Simulation summary

[DFT (r2SCAN)] Cs2KIF8 (I-4m2): formation energy = -2.30 eV per atom
[r2SCAN+U] Mn2F5 (C2/c): formation energy = -2.81 eV per atom
[r2SCAN+U] Sr2LaWO6 (C2/m): formation energy = -3.04 eV per atom
[r2SCAN+rVV10] C11H15N3O3 (P21): formation energy = -0.17 eV per atom
[r2SCAN+U] CdGaCrO4 (Imma): formation energy = -2.03 eV per atom
[DFT (r2SCAN)] V5B2Sb (I4/mcm): formation energy = -0.51 eV per atom
[DFT (r2SCAN)] Sr2Ag3AuSn4 (P-4m2): formation energy = -0.41 eV per atom
[DFT (r2SCAN)] BaPd2Al (P63/mmc): formation energy = -0.74 eV per atom
[DFT (r2SCAN)] CaTi2Pd9 (P4/mmm): formation energy = -0.63 eV per atom
[DFT (r2SCAN)] KAlSi3O8 (P-1): formation energy = -3.04 eV per atom; vs expt.: formation enthalpy -3967.7 kJ/mol (microcline, 298.15 K)
[r2SCAN+rVV10] SrCuBr3 (Pna21): formation energy = -1.56 eV per atom
[DFT (r2SCAN)] TiV3Ru4 (Pmmm): formation energy = -0.43 eV per atom
[DFT (r2SCAN)] Zr6Co2Rh (Immm): formation energy = -0.29 eV per atom
[r2SCAN+rVV10] Cs2HgZrSe4 (Fddd): formation energy = -1.26 eV per atom
[DFT (r2SCAN)] L10 NiCu: formation energy = 0.08 eV per atom
[DFT (r2SCAN)] ZrMn11B (P1): formation energy = 0.01 eV per atom
[r2SCAN+rVV10] C14H15NOS (Pc): formation energy = -0.11 eV per atom
[DFT (r2SCAN)] CaBi4Ti4O15 (Cmc21): formation energy = -2.54 eV per atom
[DFT (r2SCAN)] Pt2PdSb (P4/mmm): formation energy = -0.21 eV per atom
[DFT (r2SCAN)] Sr2ZnNbO6 (C2/m): formation energy = -2.66 eV per atom
[DFT (r2SCAN)] Sc4Nb2N3S3 (C2/c): formation energy = -1.83 eV per atom
[r2SCAN+U] TlUCl4 (C2/c): formation energy = -1.85 eV per atom
[DFT (r2SCAN)] CrTiS3 (R-3): formation energy = -1.31 eV per atom
[r2SCAN+U] ZrVSi2O7 (C2): formation energy = -3.12 eV per atom
[DFT (r2SCAN)] Ag2ZnGa6 (C2/m): formation energy = 0.08 eV per atom
[DFT (r2SCAN)] ZrRu3B2 (P6/mmm): formation energy = -0.50 eV per atom
[DFT (r2SCAN)] Ta3Nb3Rh2 (R32): formation energy = -0.34 eV per atom
[DFT (r2SCAN)] Ba2Ti3Ta4O18 (P21/c): formation energy = -3.30 eV per atom
[r2SCAN+rVV10] Tl4BrCl3 (Pmmm): formation energy = -1.15 eV per atom
[DFT (r2SCAN)] V12Fe3Ni (Pmmm): formation energy = -0.10 eV per atom
[r2SCAN+rVV10] Ba5SrS6 (C2/m): formation energy = -2.45 eV per atom
[DFT (r2SCAN)] MgCd4O5 (I4/mmm): formation energy = -1.54 eV per atom